First-principles data

SrCa₂Zn₂Ga₂ (space group R3̄m), neutral Zn-on-Ga antisite defect (Zn_Ga), relative to the pure elements, supercell of 28 atoms by PET-MAD-S 1.6 (machine-learned potential) -> formation energy 0.73 eV
V₂Ni₃PtSi₆ (space group Fmm2) by DFT-PBEsol -> density of states within about 0.4 eV of the Fermi level 0.690 states/eV per atom, spin polarisation near the Fermi level 9.92 %, largest spin moment on one atom 0.200 μB, energy of mixing from VNi2Si3 and VPt2Si3 in the P-4m2 structure 11.54 meV/atom